Calculated properties

| compound | symmetry | theory | result |
|---|---|---|---|
| Pt2NiAgCu8 | P2/m | EAM (force field) | G_VRH 40.30 GPa; VRH-averaged elastic modulus E 109.4 GPa; νH 0.357; polycrystalline longitudinal sound velocity 3.889 km/s; polycrystalline transverse sound velocity 1.833 km/s; θD^el 266.2 K |
| Au7Cu | I4/mmm | EAM (force field) | G_VRH 32.20 GPa; VRH-averaged elastic modulus E 90.65 GPa; C11 187.6 GPa; C12 152.2 GPa; C13 152.4 GPa; C33 186.4 GPa |